DFT results

| Compound | Space group | Functional | Remark | top zone-centre optical mode [1/cm] |
|---|---|---|---|---|
| BaTiAs₂ | P6₃/mmc | SevenNet-l3i5 (machine-learned potential) | without LO-TO splitting | 207 |
| Mg₂AsN₃ | Cmce | PET-OMat-S (machine-learned potential) | without LO-TO splitting | 906 |
| AuHg₂InS₄ | Pmn2₁ | MACE-MPA-0+D3(BJ) (machine-learned potential) | without LO-TO splitting | 325 |
| Y2AsTe | R-3m | DFT (PBEsol) | without LO-TO splitting | 214 |
| Pt12AlSi3 | P4/mmm | MACE-MPA-0 (machine-learned potential) | without LO-TO splitting | 253 |
| MgIn2 | I4/mmm | DFT (PBEsol) | without LO-TO splitting | 184 |
| CuBiTe₃ | Cmc2₁ | MACE-MPA-0 (machine-learned potential) | without LO-TO splitting | 162 |
| Co₄Pt₅Ni | P2/m | PET-OMat-S (machine-learned potential) | without LO-TO splitting | 237 |